{"compound": "La2AuGaTe5", "space_group": "Cmc21", "method": "r2SCAN+rVV10", "stiffness coefficient c11 [GPa]": 100, "stiffness coefficient c12 [GPa]": 38.7, "stiffness coefficient c13 [GPa]": 33.9, "stiffness coefficient c22 [GPa]": 56.9, "stiffness coefficient c23 [GPa]": 21.6, "stiffness coefficient c33 [GPa]": 70.5}
{"compound": "Y8CoZn2", "space_group": "C2/m", "method": "r2SCAN", "stiffness coefficient c44 [GPa]": 35.4, "stiffness coefficient c55 [GPa]": 10.4, "stiffness coefficient c66 [GPa]": 37.5, "stiffness coefficient c15 [GPa]": 0.0, "stiffness coefficient c25 [GPa]": 2.9, "stiffness coefficient c35 [GPa]": -5.5}
{"compound": "ErCr6Ge6", "space_group": "Amm2", "method": "r2SCAN", "stiffness coefficient c11 [GPa]": 268, "stiffness coefficient c12 [GPa]": 42.4, "stiffness coefficient c13 [GPa]": 49.3, "stiffness coefficient c22 [GPa]": 161, "stiffness coefficient c23 [GPa]": 17.9, "stiffness coefficient c33 [GPa]": 169}
{"compound": "BaGeS3", "space_group": "P21/c", "method": "r2SCAN+rVV10", "stiffness coefficient c44 [GPa]": 22.7, "stiffness coefficient c55 [GPa]": 20.3, "stiffness coefficient c66 [GPa]": 19.9, "stiffness coefficient c15 [GPa]": 5.7, "stiffness coefficient c25 [GPa]": 4.4, "stiffness coefficient c35 [GPa]": -2.3}
{"compound": "Zn2(SeO4)(TeO3)", "space_group": "P21", "method": "r2SCAN", "stiffness coefficient c46 [GPa]": -2.7}
{"compound": "V2Pd4Pt3", "space_group": "C2/m", "method": "r2SCAN", "stiffness coefficient c44 [GPa]": 120, "stiffness coefficient c55 [GPa]": 82.9, "stiffness coefficient c66 [GPa]": 115, "stiffness coefficient c15 [GPa]": 23.8, "stiffness coefficient c25 [GPa]": 1.8, "stiffness coefficient c35 [GPa]": -35.4}
{"compound": "Mg2Mn3TiS8", "space_group": "C2/m", "method": "r2SCAN", "stiffness coefficient c44 [GPa]": 14.9, "stiffness coefficient c55 [GPa]": 21.5, "stiffness coefficient c66 [GPa]": 25.8, "stiffness coefficient c15 [GPa]": -14.3, "stiffness coefficient c25 [GPa]": 9.9, "stiffness coefficient c35 [GPa]": -4.0}
{"compound": "NiPd3As8", "space_group": "R-3", "method": "r2SCAN", "stiffness coefficient c11 [GPa]": 205, "stiffness coefficient c12 [GPa]": 78.6, "stiffness coefficient c13 [GPa]": 88.0, "stiffness coefficient c33 [GPa]": 187, "stiffness coefficient c44 [GPa]": 82.4, "stiffness coefficient c14 [GPa]": 23.1}